First-principles data

DFT (r2SCAN) predicts that Ti₅VZn₄ (space group P4/mmm) has an elastic constant C11 of 156 GPa, an elastic constant C12 of 111 GPa, an elastic constant C13 of 106 GPa, an elastic constant C33 of 160 GPa, an elastic constant C44 of 102 GPa and an elastic constant C66 of 92.5 GPa.